Calculations on Rh2PtGe (Cmcm) with r2SCAN meta-GGA yield an avg. Bader charge (Rh) of -0.11 e, an avg. Bader charge (Pt) of -0.37 e and an avg. Bader charge (Ge) of 0.60 e. Calculations on C16H14INS (P-1, No. 2) with r²SCAN+rVV10 yield a formation enthalpy of 0.00 eV atom⁻¹. Calculations on MnSbF2 (R-3m) with r²SCAN+U+rVV10 yield an ε2 at 0.5 eV excluding the intraband (Drude) term of 0.02, an ε2 at 0.75 eV excluding the intraband (Drude) term of 0.01, an ε2 at 1 eV excluding the intraband (Drude) term of 0.00, an ε2 at 1.25 eV excluding the intraband (Drude) term of 0.00, an ε2 at 1.5 eV excluding the intraband (Drude) term of 0.00 and an ε2 at 2 eV excluding the intraband (Drude) term of 4.1. With r2SCAN meta-GGA, we obtain for Mg3Ga2Sn (P4/mmm, No. 123) a wavelength of the reflectance dip of 490 nm and a reflectance at the local minimum of the reflection spectrum of 67 %.